Calculated properties

CeCu₂LaO₂Te₂ (space group P4mm)
functional: DFT (r2SCAN)
EFG Vzz (La): 9.62 ×10²¹ V/m²
asymmetry parameter of the electric field gradient at La: 0.00
absolute value of the nuclear quadrupole coupling constant of lanthanum: 47.9 MHz
highest nuclear quadrupole resonance frequency of lanthanum: 10.3 MHz
EFG Vzz (Cu): -0.57 ×10²¹ V/m²
asymmetry parameter of the electric field gradient at Cu: 0.54

Ca₂GeMgN (space group P4/mmm)
functional: DFT (r2SCAN)
EFG Vzz (Ca): -6.37 ×10²¹ V/m²
asymmetry parameter of the electric field gradient at Ca: 0.08
absolute value of the nuclear quadrupole coupling constant of calcium: 6.29 MHz
highest nuclear quadrupole resonance frequency of calcium: 1.35 MHz
EFG Vzz (Mg): -6.33 ×10²¹ V/m²
asymmetry parameter of the electric field gradient at Mg: 0.00

AgCl₅CoK (space group C2/c)
functional: r²SCAN+U+rVV10
EFG Vzz (K): 1.35 ×10²¹ V/m²
asymmetry parameter of the electric field gradient at K: 0.07
absolute value of the nuclear quadrupole coupling constant of potassium: 1.97 MHz
highest nuclear quadrupole resonance frequency of potassium: 0.985 MHz
EFG Vzz (Ag): -7.41 ×10²¹ V/m²
asymmetry parameter of the electric field gradient at Ag: 0.51

Ag₂Ca (space group Imma)
functional: DFT (r2SCAN)
EFG Vzz (Ca): 0.27 ×10²¹ V/m²
asymmetry parameter of the electric field gradient at Ca: 0.23
absolute value of the nuclear quadrupole coupling constant of calcium: 0.264 MHz
highest nuclear quadrupole resonance frequency of calcium: 0.056 MHz
EFG Vzz (Ag): 5.58 ×10²¹ V/m²
asymmetry parameter of the electric field gradient at Ag: 0.32